DFT-PBEsol predicts that orthorhombic Pd4ZnCuAl2 (Cmmm, orthorhombic) has a bulk modulus of 177 GPa.
PET-OMAD-S (machine-learned potential) predicts that HfMoSi (P-62m) has a bulk modulus of 179 GPa.
MACE-MPA-0 (machine-learned potential) gives hexagonal SrAgSb (P-6m2, hexagonal) a bulk modulus of 37 GPa.
MACE-MPA-0 (machine-learned potential) predicts that orthorhombic ReNiB2 (Amm2, orthorhombic) (remark: doubtful: it relaxed to a cell whose proportions differ from the given one's by over 8%) has a bulk modulus of 260 GPa.
DFT-PBEsol predicts that orthorhombic ordered Sn0.25Si0.75O2 (Pmmm, orthorhombic) has a bulk modulus of 260 GPa.
DFT-PBEsol gives monoclinic MoNi2 (C2/c, monoclinic) a bulk modulus of 257 GPa.
PET-OMAD-S+D3(BJ) (machine-learned potential) predicts that rhombohedral RbBaSrTlI6 (R3, rhombohedral) (remark: doubtful: it relaxed to a cell whose proportions differ from the given one's by over 8%) has a bulk modulus of 14 GPa.
hybrid DFT (HSE06) predicts that tetragonal LaLuZrGa2 (I-4m2, tetragonal) has a bulk modulus of 68 GPa.